Calculated properties

GFN1-xTB (tight binding) gives rhombohedral ZrSi5C6 in R3 an elastic constant C33 of 327.5 GPa, an elastic constant C44 of 73.77 GPa, a ν (Hill average) of 0.300, a longitudinal acoustic velocity (polycrystalline average) of 9.226 km/s, a transverse sound velocity vt of the polycrystalline aggregate of 4.934 km/s and a Debye temperature (elastic) of 716.4 K.